First-principles data

ZrOS (zirconium oxysulfide) (space group Pnma) by r²SCAN+rVV10 => ρ 4.60 g/cm^3, energy relative to competing phases 75 meV/atom, cohesive energy per atom 6.74 eV atom⁻¹ [experiment: ZrOS (cubic, P213): density 4.87 g/cm³]
N₃SZr₄ (space group P6₃/mmc) by r²SCAN with the coupling to phonons => r2SCAN Sommerfeld coefficient 9.01 mJ/(mol K²)
AlNaSi (space group P4/nmm) by r²SCAN => Drude plasma frequency calculated with r2SCAN 1.62 eV, ρ_ph(77 K) from Ziman's formula with r2SCAN 18.19 uOhm cm, temperature coefficient of resistivity (TCR) due to electron-phonon scattering at 300 K, calculated with r2SCAN 0.38 % per K, r2SCAN Drude scattering time τ at 300 K 13.4 fs, resistivity ratio of the least conductive to the most conductive direction at the r2SCAN level 31.10, ρ_ph(300 K) along the best-conducting direction (r2SCAN) 94.64 uOhm cm
F₂GeI₂Zn (space group C2) by HSE => calculated band-gap energy 3.62 eV
ThGaBi (space group Cmcm) by r²SCAN+rVV10 => cell volume per atom 27.1 Å³ per atom
BaN₂Si (space group Cmce) by LDA => static ε_r 15.5
Na2MgGeO4 (space group Pmn21), temperature: 300 by Boltzmann equation in PET-MAD, on a structure that the potential relaxed and DFT didn't => coherence fraction κ_C/κ_L at 300 K (MLIP, BTE) 3 %, relative contribution of four-phonon processes to the scattering of heat-carrying modes at 300 K, from the Boltzmann transport equation with a machine-learned potential 6 %, MLIP-BTE mean free path Λ_50 at 50% thermal conductivity accumulation at 300 K 47.9 nm
3R-MoTe2 (space group R3m) by r²SCAN => electron band mass 0.57 m_e
LiOZn (space group R3̄m) by an independent-particle absorption spectrum (r²SCAN, shifted to HSE06's gap) (remark: by direct transitions alone, 0.72 eV above the indirect gap) => optical absorption edge taken at α = 1 μm⁻¹ 2.05 eV
C₂CoLu (space group Amm2) by PBEsol, at 300 K with vibrations => vibrationally corrected PBEsol equilibrium volume at 300 K 11.16 Å³ per atom
Li7(CN2)3(N3) (space group P-1) by the Bethe-Salpeter equation (on r²SCAN's bands) => Bethe-Salpeter binding energy E_b of the first singlet exciton 2.839 eV, energy offset ΔE of the lowest optically bright exciton from the lowest singlet state 1872 meV, total oscillator strength f_tot of the first bright exciton 0.14 per nm³, lowest bright exciton oscillator strength for optimally polarised light 0.4 per nm³, singlet–triplet exchange splitting of the lowest exciton 975.4 meV
Rb2WO4 (space group C2/m) by r²SCAN (remark: without LO-TO splitting) => ω_max(Γ) 938 cm^-1